DFT results

r2SCAN+rVV10 predicts that a surface O atom (bonded to Hf, and to Zr of the adsorbate; accepting an H bond from O; level with the adsorbate-free surface's top heavy atom) beside the adsorbed product of the step O-H* + ZrCp(NMe2)3 → O-Zr(C5H5)(NMe2)2* + HNMe2 on hydroxylated m-HfO2(-111) slab with 2.3 singly coordinated and 2.3 bridge-bonded OH groups per nm² of surface (θ = 0.76 nm⁻²) (remark: the product may have lower forms) has a d(O–Hf) of 2.02 Å, a surface–adsorbate O–Zr bond length of 1.95 Å and a length of the hydrogen bond accepted from oxygen, measured between H and the acceptor of 1.86 Å.